bare Mo(110), surface Mo atom (bonded to 10 Mo, and to I of the adsorbate; level with the adsorbate-free surface's top heavy atom; one of 9 alike) beside reacted SiI4 (split into Si (on Mo) and 4 × I (on Mo)), coverage 0.89 per nm² / RPBE ΔSCF on r2SCAN+rVV10 geometries (remark: its lab check passed, but had no case like this; other products may be lower) / binding energy of the Mo 3d5/2 photoemission line (zero at the Fermi level, calibrated using one measured line) 227.70 eV / E_B(Mo 3d5/2) − E_B(substrate Mo 3d5/2) -0.19 eV